WC predicts that Hg3S2Se in P-3m1 (remark: doubtful) has a density of states within about 0.2 eV of the Fermi level of 0.443 states/eV per atom.
PET-OMAD-S+D3(BJ) (machine-learned potential) predicts that Sc2GaAl3N6 in Cm (remark: without LO-TO splitting) has a highest zone-center phonon frequency of 756 cm-1.